Within CCSD(T)//ωB97X-D3(BJ), the gas-phase protolysis WH3(O)Cl + H2 → WH4(O) + HCl (remark: the same calculation in ωB97M-V missed its lab check on transition metals' reaction enthalpies) is found to have a ΔrH(298 K) of 185.8 kJ/mol. Within RPBE//r²SCAN+rVV10, the ligand transfer F* + TiCl4 → Cl* + TiFCl3, which hands Cl to a top Sn atom (originally bonded to 6 F; already with 1 Cl in place of as many F) on SnF4(001) (1.65 nm² cell) (remark: not checked against measurements) is found to have an adsorption energy before reaction (negative if bound) of 0.58 eV, an energy of the adsorbed product state with respect to the separated reactants of 0.76 eV and an E_rxn for the most stable form of the surface found, isolated reactants to isolated products of 0.43 eV. Ag transport along the coincidence interface of Cu(111) with TaN(0001) of WC type, Ta-terminated (commensurate 4:3 interface supercell, rotated 30°, TaN strained -0.6%/-0.6%) was studied in r²SCAN (remark: this method missed its lab check; an idealized interface), where its total activation energy for diffusion along [-101] equals 1.11 eV, its total activation energy for diffusion along [1-21] equals 1.11 eV, its change in diffusion activation energy from bulk to boundary (direction of lowest activation energy) equals -0.69 eV and its activation energy in the easiest direction minus the bulk value, plus the segregation energy equals -0.71 eV. Within HSE06, N on the O site (NO) in zircon-type ZrSiO4 (total magnetization (μB): 1 for q = +2, 0 for q = +1, metastable minimum for q = +2) (remark: one charge is never the lowest (negative U); the same atoms are lower as another defect; such values missed their lab check) is found to have a Franck–Condon energy EFC in final charge state +2, from the ground-state geometry of initial charge state +1 of 1.28 eV, a Huang–Rhys factor S for relaxation in charge state +2 from the geometry of charge state +1 of 25, a ħΩ (charge +2, +2/+1 configuration coordinate) of 45 meV, a Franck–Condon energy EFC in final charge state +1, from the ground-state geometry of initial charge state +2 of 1.43 eV, a Huang–Rhys factor S for relaxation in charge state +1 from the geometry of charge state +2 of 26 and a ħΩ (charge +1, +2/+1 configuration coordinate) of 50 meV. Within r²SCAN, one B atom captured by the Si monovacancy in Pd2Si [P-62m] (the lowest of the inequivalent Si sites, B coordinated by 9 Pd, vacancy formation included, B supplied by B2H6 releasing H2, removed Si to the pure element) (remark: not checked against measurements) is found to have a dissolution energy neglecting zero-point vibrations of 1.91 eV and a ZPE-corrected solution energy of 1.52 eV. α-cristobalite SiO2(101) with 4.9 F per nm² and adsorbed SiHCl3 (non-dissociative adsorption, θ = 0.61 nm⁻²) was studied in ωB97M-V//r²SCAN+rVV10 (remark: not checked against measurements), where its energy of adsorption, negative when adsorption is favorable equals -0.38 eV. rock-salt CaO with 4 Zn for Ca in 16 formula units (one quasi-random cell, stress-free, space group P1, pseudocubic axes a ≤ b ≤ c) was studied in r²SCAN+rVV10 (remark: not checked against measurements; functionals give different space groups; includes local shifts around the defects), where its average polar displacement of Ca along a equals 0.002 angstrom, its average polar displacement of Ca along b equals 0.006 angstrom, its c component of the average Ca polar displacement equals 0.026 angstrom and its ionic polarisation (point-charge model, formal valences) equals 6.7 μC cm⁻². An O atom (bonded to 2 In and 1 Zn; 2.91 Å from the defect) at an O vacancy with one H 2.6 Å away (charge -1; as H on metal; the missing O was bonded to 3 In; the metals nearest to the vacant site are In at 1.5 Å, In at 2.0 Å, In at 2.3 Å, Ga at 3.1 Å and Zn at 3.2 Å) in amorphous mixed oxide of indium, gallium and zinc in the atomic proportions 2:3:1 was studied in r²SCAN (remark: not checked against measurements; a learned potential made the glass; metals trap two of the electrons, and in HSE06 such forms are almost never as stable as charge +1; without the cell's charged background, about 0.2 eV higher per unit of positive charge; with the core hole its sign may differ), where its initial-state O 1s core-level binding energy shift relative to the O average in the defect-free film equals -0.64 eV and its O 1s binding energy shift without final-state effects, relative to the same atom in the absence of the defect equals -0.22 eV. a 4-atom palladium cluster supported on monolayer PtSe2 in the 1T phase (lowest-lying isomer found, unreacted with the support) was studied in PBEsol (remark: the same calculation in r2SCAN+rVV10 missed its lab check), where its Eb = [n E_adatom/slab − E_cluster/slab − (n − 1) E_slab]/n equals 0.30 eV, its E_f/atom, referenced to the bulk metal equals 1.30 eV and its cohesive energy per atom of the adsorbed cluster, including its bonding to the surface, vs. free atoms (positive = bound) equals 3.14 eV. InGaZnO4 (R3m) with Ti on 4% of the Zn sites (4.9×10²⁰ cm⁻³) (crystal with Ga and Zn in separate layers, periodic array of neutral dopants, at the undoped r2SCAN lattice, no spin-orbit coupling) was studied in r²SCAN (remark: not checked against measurements), where its Ω_cell × rms electron–dopant matrix element Mkk′ for k and k′ 0.50 Å⁻¹ apart at 0.80 eV from the band edge equals 33 eV Å³. A vacant O site (VO) in wurtzite BeO [P6_3mc] (overall spin moment 0 μB when the defect charge is +2, 1 μB when it is +1) was studied in HSE06 + one-dimensional multiphonon theory (remark: such values missed their lab check badly, and real capture can be far faster), where its hole capture cross-section σp at 300 K via direct multiphonon emission, defect charge q = +1 before capture equals 2.4e-24 cm², its hole capture cross-section σp at 450 K via direct multiphonon emission, defect charge q = +1 before capture equals 1.9e-23 cm², its direct multiphonon rate coefficient for hole capture at T = 300 K into the defect with initial charge q = +1 equals 2.3e-17 cm³/s and its local Arrhenius activation energy of the cross-section for capturing a hole at charge +1, near 300 K equals 0.12 eV. The etch step *Ga + *OH + HCl(g) + H2O(g) → *Ga-Cl + H2O(g) + H2O(g) (HCl turning OH into H2O, with H2O as the proton's relay) on β-Ga2O3(010) hydroxylated to 5.8 terminal OH and 5.8 bridging OH per nm² (lateral cell size: 1.37 nm²) was studied in r²SCAN+rVV10, where its vibrational zero-point term in the energy of co-adsorption of both unreacted molecules equals 0.17 eV and its ΔZPE of reaction (isolated reactants to isolated products) equals 0.04 eV. Vacancy-assisted Ta migration in W2C [P-31m] (on the W sublattice, in a pair with one W vacancy) was studied in RPBE on r²SCAN geometries (remark: the same calculation in r2SCAN missed its lab check), where its diffusion activation energy at constant vacancy concentration equals 3.02 eV. Be migration by the interstitial mechanism in Mo3Si [Pm-3n] was studied in r²SCAN, where its beryllium Bader net charge in the minimum-energy state equals 1.25 e, its magnetic moment of Be in the lowest-energy state equals 0 μB, its relaxation volume Ω_rel of the lowest-energy state equals 11.4 Å^3, its minimum Be-Mo distance in the ground state equals 2.01 angstrom and its minimum Be-Si distance in the ground state equals 2.23 angstrom. A Ga atom (bonded to 4 O; 3.82 Å from the defect) at an O vacancy (charge 0; the missing O was bonded to 2 In and 1 Ga; nearest metals Ga at 1.6 Å, In at 1.8 Å, In at 2.5 Å, In at 3.3 Å and In at 3.5 Å) in amorphous mixed oxide of indium, gallium and zinc in the atomic proportions 4:1:1 was studied in HSE06 on r²SCAN geometries (remark: such values missed their lab check; a learned potential made the glass; the sign means little, as η is near 1), where its ⁷¹Ga C_Q equals 8.2 MHz. Within harmonic transition-state theory on r²SCAN+rVV10//rev-vdW-DF2, the surface reaction CH3C(CH2)N(a) → CH3CN(a) + CH2(a) on Si-terminated CoSi2(111) with Co preadsorbed at 2.7 atoms nm⁻² (periodic surface cell of 1.12 square nanometres) (remark: the same calculation in rev-vdW-DF2 missed its lab check on clean surfaces' barriers; may include the slab's own magnetism) is found to have a base-10 logarithm of the forward reaction rate constant in s⁻¹ at 200 °C of -3.1, a base-10 logarithm of the forward reaction rate constant in s⁻¹ at 300 °C of -0.1, a base-10 logarithm of the forward reaction rate constant in s⁻¹ at 400 °C of 1.9 and a base-10 logarithm of the per-site reverse rate constant in s⁻¹ at 300 °C and unit coverages of 4.3.